In₃Se₂S₂ (Imma)
functional: DFT (PBEsol)
remark: doubtful: the cell and its end members may not have kept one structure
enthalpy of mixing ΔH_mix from the Fd-3m end members In₃S₄ and In₃Se₄: 5.075 meV/atom